Simulation summary

Task: estimate the r2SCAN+rVV10 result for pyridine adsorbed on TiN(111), with a full layer of O in the places of the next N, and H on one O in three (0.93 nm² cell).
Answer: d_min(N_molecule–H_surface) 1.61 angstrom and net Bader charge of the adsorbed molecule 0.08 e

Task: estimate the r2SCAN+rVV10 result for pyridine adsorbed on AlN(0001), with NH2 on three in four of the top Al atoms and NH3 on the rest (1.00 nm² cell) (remark: the polar slab has an unscreened field).
Answer: d_min(N_molecule–H_surface) 2.64 angstrom and net Bader charge of the adsorbed molecule 0.01 e

Q: What does r2SCAN+rVV10 give for tetrakis(dimethylamido)molybdenum adsorbed on methyl-functionalized amorphous SiO2 (model of SiOCH) with 2.8 Si-CH3/nm² and 1.4 OH/nm² (supercell area of 1.45 nm²) (remark: one patch of a glass that a learned potential made; the slab may have a lower form)?
A: The d_min(N_molecule–H_surface) is 1.60 angstrom and the net Bader charge of the adsorbed molecule is 0.10 e.

Q: What does r2SCAN+rVV10 give for aniline adsorbed on amorphous WO3 with 4.1 OH per nm² (a model of tungsten's native oxide) (1.46 nm² cell) (remark: one patch of a glass that a learned potential made)?
A: The d_min(N_molecule–H_surface) is 1.61 angstrom, the d_min(H_molecule–O_surface) is 2.29 angstrom and the net Bader charge of the adsorbed molecule is 0.14 e.